formula & space group & case & theory & remark & result \\
\hline
CuI & - & sheet, -1.5% uniaxial strain in its plane, at right angles to a shortest lattice vector & HSEsol & - & VBM depth below vacuum 5.74 eV \\
orthorhombic Al$_2$InAs$_2$Sb & #44 & -1% [001] uniaxial strain & DFT-PBEsol & - & theoretical min. direct gap 0.468 eV \\
rhombohedral AlGaO$_3$ & #161 & +1% (0001) biaxial strain, out-of-plane dimension fixed & DFT (LDA) & - & average nearest-neighbour interatomic distance 1.885 Å; minimum first-shell distance around O 1.878 Å; maximum distance from O to its first-shell neighbors 2.084 Å \\
orthorhombic ordered Ta$_{0.5}$Nb$_{0.5}$W & #47 & - & DFT-PBEsol & - & speed of sound (shear waves, polycrystal) 2.255 km s⁻¹; Θ$_D$ (elastic) 296.8 K \\
Cu2CrO4 & C2/c & - & vdW-DF-cx & doubtful & V/N 10.2 Å³/atom \\
Ta2WPtSi4 & Pm & - & PET-OMat-S (machine-learned potential) & - & K$_0$ 195 GPa \\
triclinic NbTaO$_5$ & #1 & ordered, space group P1, 33% unlike pairs & DFT-PBE & - & lattice parameter a 5.530 Å; unit cell dimension b 6.784 Å; length of lattice vector c 8.670 Å \\
tetragonal SnZnO$_2$ & #99 & - & DFT-r2SCAN & doubtful & direction-averaged hole mass m$_h$ (harmonic mean) 1.473 m0 \\
tetragonal CoCuBaAs$_2$ & #119 & - & DFT-PBE & - & lattice parameter a 4.133 Å; length of lattice vector c 12.19 Å; calculated density 6.537 g/cc; average nearest-neighbour interatomic distance 2.610 Å; minimum first-shell distance around Cu 2.401 Å; maximum distance from Cu to its first-shell neighbors 2.401 Å \\
orthorhombic IrHfSi$_2$ & #51 & - & rSCAN & - & theoretical band-gap energy 0.00 eV \\
Li2TaSbO6 & R-3 & - & DFT-r2SCAN & - & m$_e$* 0.62 m0 \\
rhombohedral InSc$_2$Y$_2$N$_5$ & #160 & - & DFT-PBEsol & - & V/N 12.7 Å³/atom \\
zinc blende GaSb & - & - & DFT-r2SCAN & - & V/N 28.9 Å³/atom \\
ReO3-type ScF$_3$ & - & - & DFT-PBE & - & polycrystalline Poisson's ratio ν (Hill average) 0.301; longitudinal wave speed c$_L$ in a polycrystal 7.562 km s⁻¹; speed of sound (shear waves, polycrystal) 4.031 km s⁻¹; Θ$_D$ (elastic) 524.0 K \\
TiTaW6 & Pmmm & -0.8% biaxial strain in the (001) plane & DFT-r2SCAN & - & V/N 16.0 Å³/atom \\
CaZrO3 & Pm-3m & on the lattice of CaTiO3 & DFT-PBE & doubtful & direction-averaged hole mass m$_h$ (harmonic mean) 0.567 m0 \\
trigonal ordered Cd$_{0.5}$Hg$_{0.5}$S$_{0.75}$Se$_{0.25}$ & #156 & - & DFT-r2SCAN & without LO-TO splitting & highest optical phonon frequency at Γ 287 cm-1 \\
PtSSe & - & sheet, +2.4% biaxial strain in its plane & HSE06@PBE & doubtful & VBM depth below vacuum 6.51 eV \\
monoclinic NbHfNO$_3$ & #4 & biaxially strained by -0.5% in the (001) plane & DFT-r2SCAN & - & V/N 11.1 Å³/atom \\
InAgRb$_2$Cl$_6$ double perovskite & - & - & DFT-r2SCAN & - & V/N 28.2 Å³/atom \\
HfNbO4 & Pc & - & MACE-MPA-0 (machine-learned potential) & - & E$_{form}$ -3.09 eV/atom \\
rhombohedral ordered ZnSn$_{0.5}$Ge$_{0.5}$O$_3$ & #146 & biaxially strained by -3% in the (0001) plane & HSE06@PBE & - & theoretical min. direct gap 3.073 eV \\
orthorhombic W$_2$NbZrN$_4$ & #25 & biaxially strained by -1% in the (001) plane & PET-OMat-S (machine-learned potential) & - & V/N 10.7 Å³/atom \\
Sr3MgNb2O9 & P-3m1 & - & WC & - & m$_e$* 0.66 m0 \\